DFT results

At the DFT-HSE06 level, tetragonal Pt2Ni3 [I4/mmm, No. 139] shows a density of states within about 0.2 eV of the Fermi level of 0.377 states/eV per atom, a spin polarisation near the Fermi level of -29.98 % and a largest spin moment on one atom of 1.186 μB.

At the TM level, the In_Al defect in tetragonal Pd2CuAl4 [P4/mmm, No. 123] (1 in 16) (remark: doubtful: it includes the strain energy of another functional's geometry) shows a substitution energy of 0.6 eV.

At the vdW-DF3-opt2 level, trigonal Hf6CN2 [P-31m, No. 162] (remark: doubtful: it includes the strain energy of another functional's geometry) shows a formation energy of -1.2 eV per atom.

According to DFT-HSE06, the Co_Zr^× defect in trigonal Zr3Ti3CoSe2 [P31m, No. 157] (27-atom cell) has a density of states within about 0.4 eV of the Fermi level of 0.548 states/eV per atom.

At the optB86b-vdW level, the Si_B defect (site 2 of 2) in rhombohedral InGa2B2As5 [R3m, No. 160] (1 in 8) (remark: doubtful: it includes the strain energy of another functional's geometry) shows a substitution energy of -0.6 eV.

At the DFT-HSE06 level, the (0 0 1) face of orthorhombic Li2O (lithium oxide) [Pnma, No. 62] (8.7 Å film) shows an electron affinity of 0.9 eV.

According to vdW-DF2, a neutral Zn interstitial in SnZnO2 [Pm] (32-atom cell) has a theoretical widest gap near the Fermi level of 0.771 eV and a theoretical gap between filled and empty levels of 0.771 eV.

At the DFT-HSE06 level, monoclinic La3Cu2Al3 [P2_1/m, No. 11] shows a density of states within about 0.4 eV of the Fermi level of 0.587 states/eV per atom.

At the OFR2 level, orthorhombic CSn3 [Pmmn, No. 59] shows a density of states within about 0.4 eV of the Fermi level of 0.364 states/eV per atom.

According to DFT-HSE06, a sheet of TlGeF2Br [P21/m] (2 layers) (remark: doubtful: the cell may not be fully relaxed) has a theoretical band gap of 3.3 eV.

At the MACE-MPA-0 (machine-learned potential) level, trigonal Hg4Mg8TeS7Se4 [P3m1, No. 156] shows a bulk modulus of 46 GPa.

According to DFT-HSE06, N substituting for C in Y6In2C [Fm-3m] (1 in 4) has a density of states within about 0.4 eV of the Fermi level of 0.623 states/eV per atom.